First-principles data

We ran hybrid DFT (HSE06) on Ba3SnTe4 in R3m, no. 160 and found that its calculated least direct gap is 1.59 eV, its calculated band gap with spin-orbit coupling is 1.54 eV, its density is 5.06 g/cm³ and its energy above competing phases is 11 meV/atom.

When Sm2BiSb in R-3m, no. 166 is calculated with DFT (r2SCAN), the mean energy of a set of vacancies is 2.87 eV.

When RhNbO4 in Pca2_1, no. 29 is calculated with DFT (r2SCAN), the volume is 11.1 Å³/atom.

We ran DFT (r2SCAN) on Mn3Co in P4/mmm, no. 123 and found that its net magnetic moment is 1.18 μB/atom.

When BaWO4 in P21/c is calculated with derived from a search for surface states (r²SCAN), the share of the crystal's semilocal gap that the face keeps is 98 %.

We ran DFT (r2SCAN) on the (011) surface of LaSn2Se2I3 in Cmcm and found that its surface energy is 0.10 J/m2.

When TaWCN in Pmm2, no. 25 is calculated with DFT-PBEsol, the volume is 10.5 Å³/atom.

When Li8ThO6 in R-3 is calculated with DFT (r2SCAN), the shear modulus is 55 GPa and the Young's modulus is 135 GPa.

We ran DFT (r2SCAN) on Ba4CuScHf2O9Te in P4/nmm, no. 129 and found that its calculated least direct gap is 1.43 eV.

We ran r²SCAN+U on Ba4Cu3O6(CO3) in Imm2 and found that its energy above competing phases is 44 meV/atom.

We ran DFT (r2SCAN) on La2CuGaO6 in R-3 and found that its net magnetic moment is 0.00 μB/atom.

We ran DFT (r2SCAN) on CaNb2O6 (calcium metaniobate) in Pbcn, no. 60 and found that its hole self-trapping energy is 0.55 eV and its depth of the self-trapped hole's level is 1.73 eV.

When MoTeO6 in Pc, no. 7 is calculated with r²SCAN+U, the energy above competing phases is 13 meV/atom.

We ran DFT (r2SCAN) on the (110) Pt2Sb surface in Pnma, no. 62 and found that its surface energy is 0.50 J/m2.

We ran hybrid DFT (HSE06) on MgNiCuSn in F-43m, no. 216 and found that its calculated band gap is 0.00 eV.

We ran DFT (r2SCAN) on LiFeIr2 in Fm-3m, no. 225 and found that its largest atomic moment is 3.20 μB, its magnetisation is 0.00 T, its size of the spin polarisation at Fermi level is 0.00 % and its lead of parallel spins over the best other order is -104 meV per magnetic atom.

We ran the study of a defect (r²SCAN, against HSE06's band edges) on Mg_Sc in ScRhO3 in R32, no. 155 and found that its dopant's formation energy in mid-gap is -0.64 eV.

We ran DFT (r2SCAN) on GeSi38BC39As in P1, no. 1 and found that its shear modulus is 198 GPa.

We ran DFT (r2SCAN) on HfCu2Si2 in P4/nmm, no. 129 and found that its shear modulus is 88 GPa and its Young's modulus is 218 GPa.

When BaPd4Si4 in I4/m, no. 87 is calculated with DFT (r2SCAN), the formation energy is -0.58 eV/atom.

When B3C2N3 in Cm, no. 8 (treated as non-magnetic) is calculated with hybrid DFT (HSE06), the calculated band gap is 2.70 eV.

When Na3Ga2(PO4)2F3 in Cmcm, no. 63 is calculated with DFT (r2SCAN), the net magnetic moment is 0.00 μB/atom.

When the (11-2) ordered WSe1.5S0.5 surface in Cm, no. 8 is calculated with DFT (r2SCAN) (remark: may be polar), the surface energy is 0.64 J/m2.

We ran RPBE on CaTi2Nb4N10 in Cm (compare: mixture) and found that its volume in RPBE is 12.62 Å³ per atom and its formation energy in RPBE is -0.896 eV per atom.

When BaLaCuThS5 in Fmmm, no. 69 is calculated with DFT (r2SCAN), the net magnetic moment is 0.00 μB/atom.

We ran DFT (r2SCAN) on Ba2Ni2SnP in Cmc2_1, no. 36 and found that its density is 5.79 g/cm³, its energy above competing phases is 70 meV/atom, its cohesive energy is 4.06 eV/atom and its states at Fermi level is 0.42 per eV per atom.

When MgTaOsIr in F-43m, no. 216 is calculated with DFT (r2SCAN), the formation energy is -0.54 eV/atom.

When V3B4S in P-6m2, no. 187 is calculated with DFT (r2SCAN), the shear modulus is 209 GPa and the Young's modulus is 493 GPa.

When the (12-31) Sr5Pt9P7 surface in P-6, no. 174 (alternate slab termination) is calculated with r²SCAN+rVV10, the surface energy is 1.04 J/m2.

When ordered NbSe1.5S1.5 in P-1, no. 2 is calculated with DFT (r2SCAN), the shear modulus is 18 GPa and the Young's modulus is 45 GPa.

We ran r²SCAN+U on La2Cu2O5 in Pm, no. 6 and found that its bulk modulus is 104 GPa.

We ran r²SCAN+rVV10 on the (121) Y2CdSe4 surface in Imma, no. 74 and found that its surface energy is 0.63 J/m2.